First-principles data

| formula | case | method | remark | result |
|---|---|---|---|---|
| amorphous SiO2 surface bearing 4.1 OH per square nanometer | etch step (*O)3SiF + H2O(g) + H2O(g) → (*O)2SiF(OH) + *OH + H2O(g) (H2O breaking the Si-O back bond, with a second H2O as the proton's relay), fourfold-coordinated Si, initially 1.58 Å from F and 1.60/1.61/1.63 Å from its O neighbors, 1.61 Å bond dissociates, 1.45 nm² simulation cell | transition-state theory on HSE06-D3(BJ)//r2SCAN+rVV10 with a ωB97M-V cluster correction | r2SCAN+rVV10 missed its lab check on barriers; a higher saddle may lie on the way; one patch of a glass that a learned potential made; one site of one small amorphous model; other bonds change too; the reference surface relaxed to a lower form; the surface is metastable, as it has a lower form | log10 of the rate constant of crossing the barrier in s⁻¹ (from the adsorbed state, 25 °C) -5.2; log10 of the rate constant of crossing the barrier in s⁻¹ (from the adsorbed state, 250 °C) 1.1; log10 of the rate constant of crossing the barrier in s⁻¹ (from the adsorbed state, 600 °C) 4.3 |
| clean (110) surface of tungsten in comparison with amorphous SiO2 bearing 4.1 OH per square nanometer | initial uptake of methoxo(methyl)bis(methylcyclopentadienyl)hafnium after the inhibitor trimethoxy(propyl)silane (100 Pa; a layer with a one-molecule gap in each cell wherever it stays), precursor partial pressure 10 Pa | transition-state theory on optB88-vdW//r2SCAN+rVV10 (no better than guessing on published processes) | r2SCAN+rVV10 missed its lab check on sticking probabilities; first steps on ideal surfaces, not a film's selectivity; one patch of a glass that a learned potential made; the limits are for a further step that takes 1 s or no time; the reference surface relaxed to a lower form; the slab has a lower form; this approach missed its lab check on selectivity | lower limit of log10 of the uptake rate on W(110) over that on SiO2 (150 °C) -4.6; upper limit of log10 of the uptake rate on W(110) over that on SiO2 (150 °C) 0.0 |
| amorphous InGaZnO4 (cooled at 3 K/ps) | Ga atom (bonded to 5 O at 1.83 to 2.18 Å), defect-free, quenched sample 5 | r2SCAN with semicore states | such values missed their lab check; a learned potential made the glass | quadrupole coupling C_Q of ⁷¹Ga 13.9 MHz |
| isolated system of one neutral cobalt atom and one neutral technetium atom | lowest-energy state found, with respect to the isolated atoms | scalar-relativistic r2SCAN | not checked against measurements; r2SCAN's free Co atom has a configuration that isn't the lowest in CCSD(T); r2SCAN's free Tc atom has a configuration that isn't the lowest in CCSD(T) | interaction energy (1.5 Å apart) 5.068 eV; interaction energy (1.6 Å apart) 1.790 eV; interaction energy (1.8 Å apart) -0.988 eV; interaction energy (2 Å apart) -2.296 eV |
| amorphous HfO2 surface bearing 6.7 OH groups per nm² | reaction O-H* + Mo(C6H6)2 → O-Mo(C6H6)(C6H6·H)*, A = 1.19 nm² per cell | ωB97M-V//r2SCAN+rVV10 | r2SCAN+rVV10 missed its lab check on barriers; a lower path may exist; a structure isn't fully relaxed; one patch of a glass that a learned potential made | transition-state energy (relative to the separated reactants) 0.85 eV |
| bare (0001)-oriented ruthenium surface | C atom (bonded to 3 H and Al, and to Ru of the surface; C-Al 2.01 Å, C-surface Ru 2.54 Å; one of 2 alike) of intact adsorbed AlMe3, surface concentration Γ = 0.99 nm⁻² | r2SCAN+rVV10 | at best metastable, as a reacted form is lower | shortest bond length C-H 1.09 Å; longest bond length C-H 1.11 Å; height above the adsorbate-free surface's top heavy atom 2.6 Å |
| H–Si(100)(2×1) with one Si–H bond per dimer atom | Si atom (in C5H13O2Si; bonded to 2 O and C, and to Si of the surface) of the adsorbed product of the step Si-H* + Si(nPr)(OMe)3 → Si-Si(nPr)(OMe)2* + MeOH, surface concentration Γ = 0.85 nm⁻² | r2SCAN on r2SCAN+rVV10 geometries | the product may have lower forms | Bader charge of Si (ground state) 2.40 e; Bader charge of Si (with the core hole, counting its charge) 1.68 e; adsorbate's gain of Bader electrons with the core hole (which overstates the charge transfer) 0.88 |
| hydroxylated m-ZrO2(-111) with 4.5 bridging OH groups per nm² | reaction O-HfCl3* + H2O → O-HfCl2(OH)* + HCl (co-reactant's ligand exchange; following O-H* + HfCl4 → O-HfCl3* + HCl; the grafted Hf is bonded to two O and one OH of the surface), A = 1.33 nm² per surface cell | ωB97M-V//r2SCAN+rVV10 | r2SCAN+rVV10 missed its lab check on barriers; a higher saddle may lie on the way; a lower path may exist; the barrier may be largely the molecule's release from another site; the products lie above the transition state; the saddle covers only part of the step | activation barrier (from the adsorbed state) 1.24 eV; transition-state energy (relative to the separated reactants) -0.15 eV; overall barrier (largest rise from any state to a later one, desorption included) 1.85 eV |
| decomposition of surface-bound Al(CH3)Cl2 to surface-bound AlCl2 and CH3 on aluminum-terminated Al3Ti(110) | - | RPBE//rev-vdW-DF2 | - | activation barrier from the adsorbed reactant 0.37 eV; energy of the transition state relative to the gas-phase reactant -0.57 eV |
| inelastic electron–S2F2 collision yielding the cation SF⁺ and the anion SF⁻ in the gas phase | parent molecule: disulfur difluoride | CCSD(T)//ωB97X-D3(BJ) | not checked against measurements | thermochemical threshold energy at 0 K 11.13 eV |
| amorphous In-Ga-Zn oxide (In:Ga:Zn = 2:2:1) | In atom (neighbours O at 2.11, 2.13, 2.21, 2.22, 2.39 and 2.40 Å; nearest metal Ga at 3.10 Å), defect-free, quenched sample 3 | r2SCAN ΔSCF | not checked against measurements; a learned potential made the glass | core-level In 3d binding-energy shift (relative to its element's mean in the defect-free film) 0.23 eV |
| the gas-phase dissociative ionization e⁻ + ReOBr → ReBr + O⁺ + 2 e⁻ | - | B2GP-PLYP-D3(BJ)//ωB97X-D3(BJ) | not checked against measurements; includes a large, rough spin-orbit shift; a ground state's spin is unsure | thermochemical threshold energy at 0 K 20.71 eV |
| gas-phase dissociative ionization e⁻ + Ge(O)Me → GeO⁺ + CH3 + 2 e⁻ | - | CCSD(T)//ωB97X-D3(BJ) | not checked against measurements | thermochemical threshold energy at 0 K 11.51 eV |
| InCp adsorbed on fluorinated bixbyite In2O3(111), with 10.1 F per nm² | molecular adsorption, coverage 0.56 nm⁻² | HSE06-D3//r2SCAN+rVV10 | not checked against measurements; one of several forms of this termination; a bond of the surface opens | adsorption energy (negative if bound) -1.62 eV |
| amorphous WO3 with 4.1 OH/nm² (model of the native oxide on W) | MoO2Cl2 adsorbed on a full inhibitor layer of acetic acid (bound by AcOH + OH* → C2H3O2* + H2O; 3.4 per nm²), less one molecule per cell,, A = 1.46 nm² per cell | transition-state theory on ωB97M-V//r2SCAN+rVV10 | not checked against measurements; one patch of a glass that a learned potential made; with estimated vibrations | Arrhenius activation energy of molecular desorption (400 °C) 0.80 eV; log10 of the rate constant of molecular desorption in s⁻¹ (250 °C) 9.7; log10 of the rate constant of molecular desorption in s⁻¹ (400 °C) 11.4; log10 of the rate constant of molecular desorption in s⁻¹ (550 °C) 12.5 |
| anatase TiO2 with 4 Ti replaced by Ge in a supercell of 8 formula units | one SQS supercell relaxed to zero stress, P2221 symmetry | r2SCAN+rVV10 | not checked against measurements | theoretical band gap 2.6 eV |